{"compound": "aluminum", "space_group": "Fm-3m, #225", "system": "Ar_Al at the 60° 1/2⟨110⟩ dislocation, b = 1/2⟨110⟩, line direction ⟨110⟩, slip plane (111), defect spacing of 8.5 Å along the line", "method": "PBEsol", "distance from Ar to its nearest atom (at the core) [Å]": 2.70, "Löwdin charge of Ar (at the core) [e]": 0.30, "distance of its best site from the core's centre [Å]": 2.6, "excess Voronoi volume of its best site in the clean core [%]": 6.3}